1. single gas-phase pair of neutral S and In atoms, lowest state found, positive when the dipole vector (− to +) points toward In: scalar-relativistic r2SCAN (remark: the basis may hold a barely bound electron too tightly) dipole moment μ at an interatomic distance of 0.45 Å -2.22 D
2. clean strained-Si (001) surface (2×1, −1.5% in-plane strain), reaction Te (adatom) + Si (top layer) → Te (top layer) + Si (adatom) (incorporation of an adatom), 2.29 nm² surface cell: r2SCAN+rVV10 (remark: not checked against measurements) energy of incorporation, negative when favorable 0.34 eV
3. the third transition state in the aqueous oxidation of the Ge-Si bond of GeH(SiH3)F-SiH3 (a cluster model of SiGe) by HO2⁻, 3 further explicit waters, etchant at 1 mol/L, multistep oxidation; at this point: Ge-O forms, Ge-Si breaks, O-O breaks and H transfer: ωB97M-V/SMD//B3LYP-D4 Wiberg bond order between the central Ge and the leaving Si 0.39, IAO partial charge of the central Ge 0.33 e, IAO-derived partial atomic charge on the Si being displaced 0.84 e, Wiberg bond index of the forming Ge–O bond 0.16
4. anatase TiO2 with 1 Bi for Ti and 1 interstitial H in 8 formula units, lowest arrangement found, stress-free, space group P1, the ideal anatase cell's axes a ≤ b, single domain at 0 K and fixed strain: DFT-LDA (remark: the same calculation in r2SCAN+rVV10 missed its lab check; the cell is polar, so this may be a frozen ferroelectric's response) mean zero-frequency dielectric permittivity ε(0) 34.1, static κ along the a axis 41.4, b-axis static k value 33.9, static permittivity ε$_{c}$ 27.1
5. Al2O3 on Si(001), O atom (bonded to 2 Al at 1.70 Å with an angle of 136°; 3.6 Å into the amorphous Al2O3 from the interface) in a stack: HSE06 ΔSCF (remark: atoms' shifts narrowly missed their lab check; one small model of the interface) O 1s XPS peak shift towards higher binding energy from the average position inside the amorphous Al$_{2}$O$_{3}$ -1.60 eV
6. an isolated pair of neutral Ar and Kr atoms, lowest electronic state found, classical scattering by the repulsive part of the potential, by centre-of-mass energy: scalar-relativistic ωB97M-V (remark: the same calculation in r2SCAN missed its lab check on noble gases' repulsion below 80 eV) transport cross-section σ$_{tr}$ at E = 100 eV 4.46 Å², transport cross-section σ$_{tr}$ at E = 300 eV 2.50 Å², transport cross-section σ$_{tr}$ at E = 1000 eV 1.17 Å², transport cross-section σ$_{tr}$ at E = 3000 eV 0.562 Å²
7. an isolated pair of neutral Mn and Tl atoms, lowest electronic state found, the interaction energy over the bare nuclei's repulsion: scalar-relativistic r2SCAN (remark: not checked against measurements) screening function φ(0.7 Å) 0.0187, screening function φ(0.8 Å) 0.0125, screening function φ(0.9 Å) 0.00872
8. fcc Ir(111) / 4 atomic planes of Mo2N (fcc metal with ordered N in half of its octahedral holes)(001) / fcc Ir(111) junction, bottom/middle/top, surface cell ratio 17:6:17, ε$_{max}$ = 2.1%, in-plane rotation of close-packed rows between adjacent crystals 4° (lower interface), 4° (upper interface), leads co-oriented: PBEsol + Landauer transport (remark: the same calculation in r2SCAN missed its lab check on sharp joins of pure metals; an idealized interface; a layer is distorted or partly rebuilt; a lower structure may exist) area-specific resistance 2.67 fΩ m², mean electron reflectance 83.6 %, areal Landauer conductance 0.3135 ×10¹⁵ S/m²
9. gaseous Ru(allyl)I(CO), name: (allyl)(carbonyl)iodoruthenium: PBE0-D3(BJ)//ωB97X-D3(BJ) (remark: not checked against measurements) first vertical ionization energy 8.22 eV, IE_ad 7.94 eV, EA (adiabatic) 1.91 eV
10. amorphous mixed oxide of indium, gallium and zinc in the atomic proportions 3:1:2, In atom (bonded to 6 O; 3.12 Å from the defect) at interstitial H (charge +1; as a hydroxyl; nearest metals Zn at 2.3 Å, Ga at 2.4 Å, Zn at 2.7 Å, In at 2.8 Å and Ga at 2.9 Å): LAK on r2SCAN geometries (remark: such values missed their lab check, which had only other elements; a learned potential made the glass) ¹¹⁵In C_Q -280 MHz
11. CH$_{3}$CCHCCH$_{3}$ on the mixed cobalt/silicon-terminated CoSi (100) surface: optB88-vdW//rev-vdW-DF2 (remark: the same calculation in rev-vdW-DF2 missed its lab check) reaction energy of formation from gaseous CH$_{4}$ and gaseous H$_{2}$ 4.44 eV
12. gaseous SiCl3(dmae)⁺, doublet, cation of: trichloro(2-dimethylaminoethoxy)silane: ωB97X-D3(BJ) stockholder (Hirshfeld) charge on Si 0.40 e, minimum Hirshfeld charge on a single Cl atom -0.08 e, maximum Hirshfeld atomic charge q$_{max}$(Cl) -0.05 e, Hirshfeld charge on the 2-dimethylaminoethoxo ligand 0.78 e, net Hirshfeld spin population at the Si site 0.00, spin population (Hirshfeld) of each chlorine atom 0.00
13. elementary step CH$_{2}$C(O)O* + * → CH$_{2}$* + CO$_{2}$* on Co(0001): r2SCAN+rVV10//rev-vdW-DF2 (remark: the same calculation in rev-vdW-DF2 missed its lab check) reaction barrier measured from the adsorbed reactant 0.92 eV
14. clean NiAl(110) surface, F atom (bonded to C; one of 3 alike) of intact adsorbed CF3COOH, at a coverage of 1.08/nm²: PBEsol ΔSCF on r2SCAN+rVV10 geometries (remark: its lab check passed, but had no case like this) binding energy E$_{b}$ of the fluorine 1s level with respect to the Fermi energy after calibration to one experimental line 687.47 eV
15. orthorhombic titanium disilicide (TiSi$_{2}$) (Fddd), randomly located nitrogen interstitial defects (N_i), defect-to-lattice-site ratio 2.9:100: GGA-PBEsol typical N–N nearest-neighbor distance 4.68 Å, typical nearest-neighbor distance from N to Ti 1.91 Å, typical nearest-neighbor distance from N to Si 1.74 Å, typical Ti–Ti nearest-neighbor distance 3.16 Å, typical nearest-neighbor distance from Ti to Si 2.53 Å, typical Si–Si nearest-neighbor distance 2.52 Å
16. reaction Cu(hfac)(cod)* + H* → Cu(cod)* + Hhfac* on Al-terminated θ-CuAl2(001), Hhfac: hexafluoroacetylacetone (enol), cod: 1,5-cyclooctadiene, hfac: hexafluoroacetylacetonate: rev-vdW-DF2 (remark: this method puts whole depositions too far uphill; a bond is so stretched that an adsorbate may be little more than its pieces) ΔE$_{rxn}$ (species adsorbed separately) -0.83 eV
17. Al(CH3)2 adsorbed on Al-terminated RuAl(100): optB88-vdW//rev-vdW-DF2 (remark: the same calculation in rev-vdW-DF2 missed its lab check) energy of formation from Al(s), CH$_{4}$(g) and H$_{2}$(g) 0.69 eV
18. F-loss channel forming SiFCl$_{2}$⁻ in DEA to gaseous SiF$_{2}$Cl$_{2}$: r2SCAN-D4//ωB97X-D3(BJ) (remark: not checked against measurements) 0 K thermochemical limit for the reaction 4.02 eV
19. InGaZnO$_{4}$ (amorphous, low density, 5.24 g/cm³), O atom (neighbours Zn at 1.82 Å (which has 3 O), Ga at 1.88 Å (4 O), Zn at 1.90 Å (4 O); 2.99 Å from the defect) at an O vacancy (charge 0; the missing O was bonded to 2 Ga and 1 Zn; nearest metals Ga at 1.6 Å, Ga at 1.7 Å, Zn at 2.6 Å, Ga at 3.3 Å and Zn at 3.5 Å), spectrum broadened by 1 eV, photon energies calibrated using the experimental ZnO peak: r2SCAN with half a core hole (remark: such values missed their lab check; a learned potential made the glass) oxygen K-edge XAS onset (0.25 Mb cross-section threshold) 531.38 eV, absorption-weighted mean photon energy ⟨E⟩ at the O K edge from 528 to 548 eV 539.12 eV, energy of the 1st of 4 peaks in the oxygen K-edge X-ray absorption spectrum 532.0 eV, O K-edge NEXAFS peak energy (2nd peak out of 4) 535.3 eV, O K-edge absorption peak energy (3rd of 4 peaks) 537.1 eV, E$_{peak}$ (O K-edge XAS, peak 4 of 4) 543.5 eV
20. ferroelectric lithium tantalate (R3c), Ta-site La (LaTa): DD-RSH-CAM (remark: less sure for a partly filled d or f shell) (4+/2+) thermodynamic transition level above the valence band edge 2.07 eV, (4+/2+) thermodynamic transition level below the conduction band edge 4.55 eV, (2+/2−) thermodynamic transition level above the valence band edge 2.31 eV, (2+/2−) thermodynamic transition level below the conduction band edge 4.31 eV
21. lone Mo adatom on the Au-alloyed Cu(100) surface, with Au in 25% of top-layer sites: transition-state theory on RPBE with r2SCAN+rVV10's prefactor (remark: not checked against measurements; the adatom is metastable, as it's lower once it enters or rearranges the surface; the added element's arrangement is assumed; the prefactor is assumed, and may be tenfold off) adatom-surface atom exchange rate per path at 25 °C 460000 s⁻¹, adatom-surface atom exchange rate per path at 100 °C 1.2e+07 s⁻¹, adatom-surface atom exchange rate per path at 250 °C 4.9e+08 s⁻¹, adatom-surface atom exchange rate per path at 400 °C 3.8e+09 s⁻¹
22. solution equilibrium HNO$_{3}$ ⇄ NO$_{3}$⁻ + H⁺ (solvent: water), ligand, in any protonation state: nitrate: PBE0-D3(BJ)/SMD//B3LYP-D4 with 12 explicit outer waters (remark: the method's mean absolute error on like measurements is 1.6 log units; a structure keeps a stray imaginary mode; a species often fell apart among outer waters) pK_a at 25 °C -3.4
23. t-HfO$_{2}$ (space group P42/nmc) with 6.25% Y on cation sites, 1.56% compensating V_O and 1.56% uncompensated V_O, each per O site, zero stress, one Hf$_{30}$Y$_{2}$O$_{62}$ special quasirandom structure (SQS): r²SCAN (remark: the same calculation in r2SCAN+rVV10 missed its lab check; the tetragonal cell is distorted, and is tetragonal only on average) mean static relative permittivity at constant strain 30.6, minimum principal static dielectric constant (clamped, constant strain) 20.8, middle principal static relative permittivity at fixed strain 31.4, maximum principal static dielectric constant, strain-clamped 39.6
24. TiN(001)/m-HfO$_{2}$(010)/TiN(001) stack with 3.7 extra O atoms per nm², mean line of the regular Hf atoms 3 to 5.5 Å from the metal in the monoclinic HfO2(010) in a stack: PBEsol on r2SCAN geometries (remark: one small model of the interface; the frozen core made Hf's shifts 21% too large in test molecules) 1σ site-to-site variation in initial-state ΔBE(Hf 4f) 0.25 eV
25. individual W adatom on the Ru(0001) slab with all fcc sites occupied by H atoms, adsorbate–surface reactions permitted: r2SCAN+rVV10 (remark: this method missed its lab check; it reacts with the surface, and a lower structure may well be missing) adsorption energy relative to the isolated gas-phase atom (positive = exothermic) 5.21 eV
26. single gas-phase pair of neutral Be and Os atoms, lowest-energy state found, with respect to the isolated atoms: scalar-relativistic Hartree-Fock (remark: not checked against measurements; lacks spin-orbit coupling, which matters here) interaction potential at an internuclear distance of 1.3 Å 10.38 eV, interaction potential at an internuclear distance of 1.4 Å 6.430 eV, interaction potential at an internuclear distance of 1.5 Å 3.896 eV, interaction potential at an internuclear distance of 1.6 Å 2.297 eV, interaction potential at an internuclear distance of 1.8 Å 0.461 eV
27. gaseous Ir(OAc)⁺, doublet, cation of: (acetato)iridium: ωB97X-D3(BJ) zero-point energy 1.409 eV, min. harmonic vib. freq. 38 cm-1, maximum harmonic wavenumber ν̃_max 3200 cm-1
28. cubic gold (Au) (Fm$\bar{3}$m), exchange of a solute Co atom with a neighboring Au vacancy, jump distance 2.92 Å, fractional displacement (0, 0.5, 0.5): RPBE + a wind-force scattering model (remark: the same calculation in r2SCAN missed its lab check; rough, as its electronic state may switch along the path; two electronic states nearly tie, and the other would give another value; the functionals differ widely) electron-wind parameter K = ρZ_wind for I ∥ jump vector, counted negative when the wind drives the atom along the electron flow -51 μΩ-cm
29. orthorhombic zirconium monosilicide (ZrSi) (Cmcm), antisite–interstitial pair (Zr_Si + Si_i), lowest-energy configuration found: RPBE + dilute-defect thermodynamics (remark: not checked against measurements) Arrhenius formation energy at 300 °C at exact stoichiometry 7.63 eV, Arrhenius formation energy at 300 °C in Si-rich material (0.2 at.% excess Si) 9.07 eV, Arrhenius formation energy at 300 °C in Zr-rich material (0.2 at.% excess Zr) 5.53 eV
30. gaseous GaO⁺, triplet, cation of: gallium monoxide: ωB97X-D3(BJ) zero-point energy 0.029 eV, harmonic wavenumber (ω$_{e}$) 463 cm-1
31. the aqueous cleavage of the Si-N bond of SiF3-NHSiH3 (a cluster model of silicon nitride) by NH2OH (by its O), 3 further explicit waters, etchant at 1 mol/L, an alternative to the lowest path found, associative path: ωB97M-V/C-PCM//B3LYP-D4 (remark: this method missed its lab check; rough, as a constrained structure stands in for a saddle; ωB97M-V's Si-N barriers are far below those from measured etch rates) Δ‡G at 25 °C (greatest increase from the reactants or any preceding local minimum) 47.6 kJ/mol
32. the gas-phase silylation CuCl + SiHCl3 → Cu(SiCl3) + HCl: ωB97X-D3(BJ) reacting Cu-Cl bond length in reactant 1 2.08 Å, first-reactant Mayer bond order for the Cu–Cl bond that undergoes reaction 0.94, atomic charge of Cu in the first reactant from Hirshfeld population analysis 0.42 e, r(H-Si) for the reacting bond of reactant 2 1.47 Å, MBO of the reacting H–Si bond in reactant 2 0.94